Calculated properties

CaCo9Zn2 (space group R-3m) | GGA-PBE | E_f 0.09 eV atom⁻¹
orthorhombic HfTa2NbC4 (space group Pmm2, orthorhombic) | LDA (remark: doubtful: it includes the strain energy of another functional's geometry) | E_f -0.77 eV atom⁻¹
Pb2OF5 (space group C2/m) | SevenNet-l3i5 (machine-learned potential) | E_f -1.85 eV atom⁻¹
rhombohedral PbSnAs2 (space group R3m, rhombohedral) | PBE+D3(BJ)+SOC (remark: doubtful: it includes the strain energy of another functional's geometry) | E_f 0.11 eV atom⁻¹
tetragonal SrPbZr2O6 (space group I-42m, tetragonal) | MACE-MPA-0 (machine-learned potential) | E_f -2.99 eV atom⁻¹
ScHO2 (space group P21/m) | MACE-MPA-0+D3(BJ) (machine-learned potential) | E_f -2.81 eV atom⁻¹; vs observed: ScHO2 (orthorhombic): formation enthalpy = -1093.3 kJ/mol, or -2.8328 eV/atom (298 K)
tetragonal Hf2ZrTiO8 (space group P-42m, tetragonal) | SevenNet-l3i5+D3(BJ) (machine-learned potential) | E_f -3.40 eV atom⁻¹
monoclinic In5N2As3 (space group C2, monoclinic) | GGA-PBEsol | E_f -0.04 eV atom⁻¹
rhombohedral AlGaO3 (space group R32, rhombohedral) | LDA | E_f -2.78 eV atom⁻¹
In3AlP2As2 (space group R3m) | r²SCAN+rVV10 (remark: doubtful: it includes the strain energy of another functional's geometry) | E_f -0.39 eV atom⁻¹
orthorhombic Mo2O5 (space group Cmmm, orthorhombic) | LDA | E_f -2.42 eV atom⁻¹
trigonal IrRhNiAl3 (space group P3m1, trigonal) | SevenNet-0 (machine-learned potential) | E_f -0.92 eV atom⁻¹
Cd3S2Te (space group I4/mmm) | MACE-MPA-0 (machine-learned potential) | E_f -0.39 eV atom⁻¹
cubic Li3La (space group Pm-3m, cubic) | GGA-PBE | E_f 0.28 eV atom⁻¹
rhombohedral NaMg2As2 (space group R-3m, rhombohedral) | r²SCAN+rVV10 | E_f -0.47 eV atom⁻¹
monoclinic SiO2 (space group C2, monoclinic) | MACE-MPA-0 (machine-learned potential) | E_f -2.94 eV atom⁻¹; vs observed: SiO2 (phase not stated): formation enthalpy = -910.7 kJ/mol (298 K)